Calculated properties

monoclinic Sn2CdMg3O8 (C2/m), Nb incorporated on the Sn sublattice (NbSn), 1 in 4 by vdW-DF-cx -> total magnetization of the cell 0.906 μ_B